| compound | symmetry | system | functional | surface energy [J m-2] |
|---|---|---|---|---|
| Li₂ReBr₆ | C2/m | (001)-oriented surface | r2SCAN+rVV10 | 0.11 |
| KN₃O₄ | P2₁/c | (001)-oriented surface | r²SCAN | 0.13 |
| G-phase Hf₆Ni₁₆Ge₇ | - | (110)-oriented surface, spin-paired calculation | r²SCAN | 2.05 |
| Hf₃Ni₂Si₃ | Cmcm | (001)-oriented surface, spin-paired calculation | r²SCAN | 2.28 |